DFT results

Compound & Symmetry & Case & Method & Calculated band gap [eV] \\
\hline
Al$_2$GaPAs$_2$ & #156 & [0001] axis strained uniaxially by +0.75% & HSE06@PBE & 1.98 \\
Cs3Sr & Pm-3m & - & SCAN & 0.00 \\
AlIn$_4$PAs$_4$ & #8 & - & mBJ & 1.02 \\
MoW$_2$S$_5$Se & #8 & - & DFT (PBE) & 0.88 \\